Within r²SCAN+rVV10, Sc2LiRbS4 [R-3m] is found to have a formation energy of -2.02 eV per atom.
Within r2SCAN, Fe2(OH)3Cl [R-3m] is found to have a formation energy of -1.15 eV per atom.
KAgHgS2 [I-4m2] was studied in r²SCAN+rVV10, where its formation energy equals -0.54 eV per atom.
Re3Nb3Cs2Se6 [P-6] was studied in r²SCAN+rVV10, where its formation energy equals -0.84 eV per atom.
Within r2SCAN, La6Mn4P4O7 [Cm] is found to have a formation energy of -2.52 eV per atom.
TaKSe3 [Cmc2_1] was studied in r2SCAN, where its formation energy equals -1.11 eV per atom.
Be3Ca3AsP3 [P6_3mc] was studied in r2SCAN, where its formation energy equals -0.89 eV per atom.
Within PBE, ReScC2 [P6_3/mmc] is found to have a formation energy of -0.35 eV per atom.
GaAuZr [F-43m] was studied in HSE06, where its formation energy equals -0.63 eV per atom.
Experiment gives BiCl3 (phase not stated) a formation enthalpy of -379.1 kJ/mol, or -0.9823 eV/atom (298 K). BiCl3 [P6_3/m] was studied in r2SCAN, where its formation energy equals -1.12 eV per atom.
As measured, Cd3Sb2 (phase not stated) has a formation enthalpy of -4 kcal/mol (298 K). Within r²SCAN+rVV10, Cd3Sb2 [P-1] is found to have a formation energy of -0.05 eV per atom.
CdIrY2 [Fm-3m] was studied in PBE, where its formation energy equals -0.55 eV per atom.